compound	symmetry	system	theory	remark	result
amorphous InGaZnO4 (cooled at 270 K/ps)	-	O atom (bonded to 2 In, 1 Ga and 1 Zn; to 1 In, 1 Ga and 1 Zn without the defect; 3.91 Å from the defect) at interstitial H (charge -1; as a hydroxyl; nearest metals Ga at 2.3 Å, Ga at 2.3 Å, Zn at 2.4 Å, Zn at 2.5 Å and In at 3.2 Å)	HSE06 on r2SCAN geometries	such values missed their lab check; a learned potential made the glass; metals trap two of the electrons, and in HSE06 such forms are almost never as stable as charge +1; includes a lasting rearrangement of the glass	¹⁷O C_Q 2.91 MHz
amorphous Al2O3 surface at a coverage of 7.2 OH per nm²	-	O atom (bonded to H and C; donating an H bond to O) of intact adsorbed EtCOOH, coverage 0.90 × 10¹⁴ cm⁻²	PBEsol ΔSCF on r2SCAN+rVV10 geometries	not checked against measurements; one small patch, and a learned potential made the glass; the surface is metastable, as it has a lower form	core-level O 1s binding-energy shift (relative to O bonded to H and C in gaseous EtCOOH) -1.03 eV
a-SiO2 with a surface OH coverage of 4.1 per nm²	-	reaction [C5H13O2Si]* + Mo(PhEt)2 → [C5H13O2Si]Mo(PhEt)* + PhEt (Mo(PhEt)2 = bis(ethylbenzene)molybdenum) at a full inhibitor layer of trimethoxy(propyl)silane (bound by Si(nPr)(OMe)3 + H* → SiC5H13O2* + CH4O; 2.8 per nm²), 1.45 nm² supercell	r2SCAN+rVV10	not checked against measurements; from a constrained structure, not a true saddle; one patch of a glass that a learned potential made; the slab has a lower form	ETS relative to the separated reactants 2.16 eV; ETS − EIS, with the adsorbed state as initial state (IS) 2.88 eV
Ru	P63/mmc	adsorbed atomic F on the (0001) surface, unreconstructed, with the A step (close-packed, with a square microfacet), on the vicinal (01-19) surface with terraces 10.5 Å wide on average, between A and B steps in turn, one F per 8.1 Å of step, with F at the step, in an fcc hollow, bonded to 2 Ru of the terrace and 1 Ru of the step's foot	DFT-PBEsol	-	Δz above the unrelaxed step-edge atoms -0.52 Å; in-plane offset Δx from the unrelaxed step edge in the step-down direction 3.24 Å; d_min(F-Ru) 2.22 Å
reaction Mo(cyclo[CCHCHCHCHCH])(C6H6)* → Mo(C6H6)* + cyclo[CCHCHCHCHCH]* on Si-terminated tetragonal MoSi2(112)	-	-	r2SCAN+rVV10//rev-vdW-DF2	this method puts whole depositions too far uphill	energy of reaction with all species adsorbed separately -1.63 eV
gas-phase reaction H2O + cyclo[NHSiH2NHSiH2] → NH2SiH2NHSiH2OH	-	second reactant: a molecular model of a silazane ring of two Si; surface modeled: silicon nitride	PBE0-D3(BJ)//ωB97X-D3(BJ)	not checked against measurements; a structure keeps a stray imaginary mode	ΔH of reaction at 298 K -131.8 kJ/mol
aqueous cleavage of the Si-Si bond of SiH2-SiH2 in the ring SiH2(SiH2)3 (a cluster model of amorphous silicon) by HF	-	3 additional explicit H₂O, etchant at 1 mol L⁻¹, associative reaction path	LC-ωPBE-D3(BJ)/SMD//B3LYP-D4	this method missed its lab check; the change with temperature is unreliable	log10 of the per-bond transition state theory rate in s⁻¹ at 80 °C in 1 M etchant -0.6
H/Si(001)-(2×1) with ε∥ = −1.5%	-	reaction H* + H* → H2(g) (recombinative desorption) at neighbouring atoms of two dimers in one row (Si-H and Si-H), 2.29 nm² surface cell	ωB97M-V//r2SCAN+rVV10	not checked against measurements	energy change of reaction, final state = separated products 2.74 eV; ΔEr to the adsorbed product state, prior to desorption 2.69 eV; desorption energy of the gaseous product 0.05 eV
Cu2O	Pn-3m	interstitial Cl	DFT-HSE06	a lower state may be missing; may be too deep; this method missed its lab check on levels	ZPL (e⁻ capture at q = 0) 1.08 eV; E_rel (e⁻ capture at q = 0) 0.18 eV; mean energy of the phonons coupled to electron capture by a center of charge 0 51 meV; lower-bound estimate of the Huang–Rhys parameter S for electron trapping in charge state 0 3.5; configuration-coordinate crossing-point barrier for electron capture by the 0 charge state 1.14 eV; peak emission energy Eem for electron capture at charge 0 (if radiative) 0.90 eV
reaction Ti(CH3)(NH3)Cp2* → Ti(CH3)(NH2)Cp2* + H* on N/Ti-terminated TiN(100)	-	-	rev-vdW-DF2	-	dTS(N-H), breaking bond 1.39 Å; abs(ν_imag) at the TS, rigid slab 1226 cm-1; net QTAIM charge on the adsorbate in the transition state 0.06 e; ΔE_ZPE‡ for the forward reaction -0.15 eV
amorphous HfO2 surface at a coverage of 6.7 OH per nm²	-	Al atom (bonded to 3 C, and to O of the surface) of intact adsorbed AlMe3, coverage 0.84 × 10¹⁴ cm⁻²	PBEsol ΔSCF on r2SCAN+rVV10 geometries	its lab check passed, but had no case like this; one small patch, and a learned potential made the glass; its calibration, in a metal, may not carry over; a bond of the surface opens	Al 2p3/2 BE (vs. E_vac of the adsorbate-free surface, one-point calibration to experiment) 77.06 eV
the aqueous cleavage of the Ge-Ge bond of Ge(GeH3)2F-GeH3 (a cluster model of germanium) by water	-	3 further explicit waters, in pure water, direct path with no adduct	r2SCAN-D4/SMD//B3LYP-D4	this method missed its lab check; a lower path may exist; ωB97M-V's barriers for Ge and SiGe are far above those from measured etch rates	free energy of activation ΔG_act (25 °C, max. rise from reactants or any prior minimum) 146.2 kJ/mol; log10(k_Eyring/s⁻¹) per bond at 25 °C in pure water -12.8
wurtzite-type GaN with lutetium substituted on 8.33% of the cation sites	-	(0001) growth plane, -1% biaxial strain, one quasi-random Ga44Lu4N48 simulation cell, free of domain walls	DFT-PBEsol	not checked against measurements	elastic constant C11 325 GPa; elastic constant C12 141 GPa; elastic constant C13 108 GPa; elastic constant C33 344 GPa; elastic constant C44 80 GPa
m-ZrO2	-	substitutional Cu impurity at the Zr site (Cu_{Zr}), charge +1, spin 1, about C1 symmetry, nucleus: Zr with 7 O at 2.07 to 2.19 Å, 4.46 Å from the atom with the most spin	r2SCAN on HSE06 geometries	a lower, rearranged state exists	Voronoi spin population of the atom -0.019 electrons
an isolated pair of neutral Be and C atoms	-	lowest electronic state found, head-on collision, by centre-of-mass energy	scalar-relativistic MP2	not checked against measurements	distance of closest approach at 1 eV 1.213 Å; distance of closest approach at 3 eV 1.131 Å; distance of closest approach at 10 eV 0.951 Å; distance of closest approach at 30 eV 0.711 Å; distance of closest approach at 100 eV 0.4548 Å; distance of closest approach at 300 eV 0.2929 Å
amorphous mixed oxide of indium, gallium and zinc in the atomic proportions 1:3:2	-	O atom (bonded to 3 Ga; 3.29 Å from the defect) at interstitial H (charge -1; as a hydroxyl; nearest metals Ga at 2.5 Å, Zn at 2.5 Å, Ga at 2.6 Å, In at 3.0 Å and Zn at 3.4 Å)	HSE06 on r2SCAN geometries	such values missed their lab check; a learned potential made the glass; metals trap two of the electrons, and in HSE06 such forms are almost never as stable as charge +1	¹⁷O C_Q 6.07 MHz